Simulation summary

thermal ALD of NiSi on Ni/Si-terminated NiSi(010) (axes b < a < c) from Ni(dmap)2, then SiH3Cl, doses: 10 Pa for 2 s then 100 Pa for 10 s, with 5 s purges, dmap: 1-dimethylamino-2-propoxide
functional: a mean-field microkinetic model on optB88-vdW//rev-vdW-DF2 (worse than guessing on published processes)
remark: this model missed its lab check; growth from the precursor alone may be false; the precursor already loosens a ligand as it lands; the model has no sink for the precursor's carbon, so any that stays limits growth; some by-products' volatility is assumed; saturation is unsure, as dense layers rebuild the surface; unlimited, CVD-like growth from an endless supply of gas, off the film's composition, with solid SiO2 favoured
net number of Ni atoms deposited per unit area per cycle at 400 °C: 54 atoms/nm²
net number of Si atoms deposited per unit area per cycle at 400 °C: 110 atoms/nm²